Simulation summary

[CHGNet 0.3.0 (machine-learned potential)] rhombohedral BiFeO3 in R3c, +3% biaxial strain in the (0001) plane, other dimensions held: energy relative to the unstrained structure = 14.81 meV per atom, mean in-plane stress (negative in compression) = 5.683 GPa
[CHGNet 0.3.0 (machine-learned potential)] cubic Zr₃PbO₄F₆ in Fm-3m, biaxial ε∥ = -1.5%, (001) plane: energy relative to the unstrained structure = 3.215 meV per atom, mean in-plane stress (negative in compression) = -2.905 GPa
[GFN1-xTB (tight binding)] B20 CoSi in P213, -4.5% biaxial strain in the (001) plane: energy relative to the unstrained structure = 56.66 meV per atom, mean in-plane stress (negative in compression) = -18.43 GPa
[DFT (PBEsol)] orthorhombic NbZr₂HfO₈ in Pmm2, uniaxial [100] strain of -3%: energy relative to the unstrained structure = 8.424 meV per atom, axial stress under uniaxial loading (tensile positive) = -8.313 GPa
[PET-MAD-S 1.6+D3(BJ) (machine-learned potential)] trigonal Zn₂NCl in P3m1, biaxial ε∥ = +1%, (0001) plane: energy relative to the unstrained structure = 2.167 meV per atom, mean in-plane stress (negative in compression) = 2.106 GPa
[EAM (force field)] orthorhombic Mo₂W in Fmmm, uniaxial [001] strain of +3%: energy relative to the unstrained structure = 14.94 meV per atom, axial stress under uniaxial loading (tensile positive) = 10.17 GPa
[PET-OMat-S (machine-learned potential)] Fe6PtNi5 in P4/mmm, -1.6% uniaxial strain along [110]: energy relative to the unstrained structure = -0.063 meV per atom, axial stress under uniaxial loading (tensile positive) = -1.182 GPa
[DFT (PBE)] cubic PbSnBa₂O₆ in Fm-3m, biaxial ε∥ = +2%, (001) plane: energy relative to the unstrained structure = 8.464 meV per atom, mean in-plane stress (negative in compression) = 4.465 GPa